Calculated properties

PBEsol predicts that Co3Pt4Cu5 in P3m1 (on the lattice of Co3Ag4Cu5) has a stiffness matrix element C13 of 109.4 GPa, a stiffness matrix element C33 of 280.6 GPa, a stiffness matrix element C44 of 40.34 GPa, a largest atomic spin magnetic moment of 1.873 μB, a VRH Poisson's ratio of 0.333 and a polycrystalline longitudinal sound velocity of 4.559 km/s.
PBEsol predicts that rhombohedral Mn2Ti3GaS8 in R-3m, No. 166 (remark: not the ground state) has a stiffness matrix element C13 of 59.21 GPa, a stiffness matrix element C33 of 157.0 GPa, a stiffness matrix element C44 of 25.51 GPa, a largest atomic spin magnetic moment of 3.775 μB, a VRH Poisson's ratio of 0.332 and a polycrystalline longitudinal sound velocity of 5.724 km/s.
PBEsol predicts that hexagonal TaRuGe in P-6m2, No. 187 has a stiffness matrix element C13 of 107.0 GPa, a stiffness matrix element C33 of 423.9 GPa, a stiffness matrix element C44 of 69.58 GPa, a VRH Poisson's ratio of 0.324, a polycrystalline longitudinal sound velocity of 5.300 km/s and a transverse sound velocity vt of the polycrystalline aggregate of 2.702 km/s.
r2SCAN gives MoAu5 in P-62m a stiffness matrix element C13 of 117.2 GPa, a stiffness matrix element C33 of 243.4 GPa, a stiffness matrix element C44 of 29.83 GPa, a largest atomic spin magnetic moment of 1.078 μB, a VRH Poisson's ratio of 0.380 and a polycrystalline longitudinal sound velocity of 3.592 km/s.
r2SCAN predicts that Ni9ZnSb2 in P4/mmm has a stiffness matrix element C13 of 149.2 GPa, a stiffness matrix element C33 of 254.9 GPa, a stiffness matrix element C44 of 106.7 GPa, a largest atomic spin magnetic moment of 0.531 μB, a VRH Poisson's ratio of 0.302 and a polycrystalline longitudinal sound velocity of 5.601 km/s.
r2SCAN+D3(BJ) gives rhombohedral ZrTi3S8 in R-3m, No. 166 a stiffness matrix element C13 of 10.26 GPa, a stiffness matrix element C33 of 40.05 GPa, a stiffness matrix element C44 of 4.00 GPa and a VRH Poisson's ratio of 0.282.
r2SCAN+D3(BJ) predicts that FeI4 in I-42m has a stiffness matrix element C13 of 11.19 GPa, a stiffness matrix element C33 of 15.75 GPa, a stiffness matrix element C44 of 3.33 GPa, a largest atomic spin magnetic moment of 3.552 μB and a VRH Poisson's ratio of 0.389.
PBEsol predicts that tetragonal MoCu2 in I4/mmm, No. 139 has a stiffness matrix element C13 of 181.4 GPa, a stiffness matrix element C33 of 231.6 GPa, a stiffness matrix element C44 of 127.8 GPa, a VRH Poisson's ratio of 0.346, a polycrystalline longitudinal sound velocity of 5.538 km/s and a transverse sound velocity vt of the polycrystalline aggregate of 2.688 km/s.
PBEsol gives tetragonal CsK3S2 in P-4m2, No. 115 (using the CsRb3S2 cell parameters) a stiffness matrix element C13 of 4.74 GPa, a stiffness matrix element C33 of 26.28 GPa, a stiffness matrix element C44 of 3.22 GPa, a VRH Poisson's ratio of 0.292, a polycrystalline longitudinal sound velocity of 2.974 km/s and a transverse sound velocity vt of the polycrystalline aggregate of 1.612 km/s.
PBEsol gives V2MnPd9 in P4/mmm a stiffness matrix element C13 of 162.8 GPa, a stiffness matrix element C33 of 280.6 GPa, a stiffness matrix element C44 of 121.2 GPa, a largest atomic spin magnetic moment of 4.006 μB, a VRH Poisson's ratio of 0.303 and a polycrystalline longitudinal sound velocity of 5.473 km/s.
r2SCAN gives MgTiBr6 in R-3 a stiffness matrix element C13 of 17.27 GPa, a stiffness matrix element C33 of 61.28 GPa, a stiffness matrix element C44 of 21.48 GPa, a VRH Poisson's ratio of 0.207, a polycrystalline longitudinal sound velocity of 3.499 km/s and a transverse sound velocity vt of the polycrystalline aggregate of 2.126 km/s.
PBEsol predicts that Y2CrPt3Si4 in P-4m2 has a stiffness matrix element C13 of 134.8 GPa, a stiffness matrix element C33 of 225.1 GPa, a stiffness matrix element C44 of 73.67 GPa, a largest atomic spin magnetic moment of 2.058 μB, a VRH Poisson's ratio of 0.327 and a polycrystalline longitudinal sound velocity of 5.155 km/s.
r2SCAN predicts that KAuH3 in I4/mmm has a stiffness matrix element C13 of 9.38 GPa, a stiffness matrix element C33 of 44.18 GPa, a stiffness matrix element C44 of 12.60 GPa, a VRH Poisson's ratio of 0.217, a polycrystalline longitudinal sound velocity of 2.558 km/s and a transverse sound velocity vt of the polycrystalline aggregate of 1.537 km/s.
WC predicts that rhombohedral SrLa2SnO6 in R-3, No. 148 has a stiffness matrix element C13 of 39.08 GPa, a stiffness matrix element C33 of 135.3 GPa, a stiffness matrix element C44 of 37.08 GPa, a VRH Poisson's ratio of 0.285, a polycrystalline longitudinal sound velocity of 5.100 km/s and a transverse sound velocity vt of the polycrystalline aggregate of 2.796 km/s.
r2SCAN gives Mn2PtNiN in P4/mmm (at 10 GPa) a stiffness matrix element C13 of 158.9 GPa, a stiffness matrix element C33 of 458.7 GPa, a stiffness matrix element C44 of 95.56 GPa, a largest atomic spin magnetic moment of 3.375 μB, a VRH Poisson's ratio of 0.293 and a polycrystalline longitudinal sound velocity of 5.887 km/s.
r2SCAN gives tetragonal MnFe2MgN in P4/mmm, No. 123 (remark: doubtful: it relaxed to a cell whose proportions differ from the given one's by over 8%) a stiffness matrix element C13 of 70.42 GPa, a stiffness matrix element C33 of 274.9 GPa, a stiffness matrix element C44 of 34.40 GPa, a largest atomic spin magnetic moment of 3.267 μB, a mL (most magnetic element) of 0.011 μB and a VRH Poisson's ratio of 0.323.